InGeGaTe3(11-20) slab (space group P3m1, No. 156), 6.3 Å slab | GGA-PBEsol | E_vac − E_CBM: 4.36 eV
InGa2AsSb2(010) slab (space group Imm2, No. 44), 12.9 Å slab | TASK | E_vac − E_CBM: 3.58 eV
Cs2LiFeCl6(110) slab (space group Fm-3m, No. 225), 14.1 Å slab | HSE (remark: not the ground state) | E_vac − E_CBM: 4.81 eV
In2BP3(100) slab (space group I-4m2, No. 119), 3.7 Å slab | sX-LDA | E_vac − E_CBM: 4.13 eV
TlAt (space group Fm-3m), (001) surface, 3.5 Å film | HLE17 | E_vac − E_CBM: 3.13 eV
Ag2BiSbSe4(110) slab (space group Imma, No. 74), 5.7 Å slab | HSE12s | E_vac − E_CBM: 3.35 eV
SnGe3(110) slab (space group I-42d, No. 122), H-terminated 4.2 Å slab | HSE | E_vac − E_CBM: 2.88 eV
KTlCdSnTe4 (space group I222), (001) surface, 12.7 Å film | MS1 | E_vac − E_CBM: 4.13 eV
K2SrCd2O4(010) slab (space group C2/m, No. 12), 3.7 Å slab | HSE | E_vac − E_CBM: 1.32 eV
CuIrS2(100) slab (space group P2/m, No. 10), 11.8 Å slab | GGA-PBEsol | E_vac − E_CBM: 3.83 eV
La2OSe2 (space group Cmc21), (100) surface, 8.3 Å film | HISS+SOC | E_vac − E_CBM: 2.24 eV
Ca2AgAuAs2(11-20) slab (space group P-6m2, No. 187), 6.6 Å slab | r²SCAN | E_vac − E_CBM: 4.17 eV